{"formula": "Zn3Hg2S2Te3", "sg": "#44", "xc": "Stillinger-Weber (force field)", "lowest optical phonon at the zone centre (negative if imaginary) [cm⁻¹]": 37.95}
{"formula": "Ga2NP", "sg": "P3m1", "case": "+2.4% biaxial strain in the (10-10) plane, other dimensions held", "xc": "r2SCAN", "remark": "doubtful: the average over energy may be far from the value at the Fermi level itself, and can even change the other way", "density of states within about 0.2 eV of the Fermi level [states/eV per atom]": 0.068}
{"formula": "Zn3Cd3S2Se4", "sg": "#156", "case": "uniaxial strain ∥ [1-100]: +1.6%, transverse dimensions constant", "xc": "r2SCAN", "lowest optical phonon at the zone centre (negative if imaginary) [cm⁻¹]": 24.93}
{"formula": "GaCdPt2", "sg": "#123", "xc": "PBEsol", "energy of formation [eV per atom]": -0.49}